Within LDA on r2SCAN+rVV10 geometries, a free-standing (101) film of 8 cation layers cut from polar orthorhombic (Pca21) HfO2 (polar axis c, with 4 H2O taken up on each face and 1 × (H⁺ taken off on the positive face and H⁺ added on the negative face) per 36 Å² cell) (remark: not checked against measurements; the bare film is only metastable) is found to have a ΔE_ads per cell for H₂O on the clean film (negative for exothermic adsorption) of -14.546 eV.
a free-standing (011) film of 8 cation layers cut from polar orthorhombic (Pca21) ZrO2 (polar axis c, with 2 H2O taken up on each face and 1 × (H⁺ taken off on the positive face and H⁺ added on the negative face) per 38 Å² cell) was studied in LDA on r2SCAN+rVV10 geometries (remark: not checked against measurements; the bare film is only metastable), where its ΔE_ads per cell for H₂O on the clean film (negative for exothermic adsorption) equals -7.801 eV.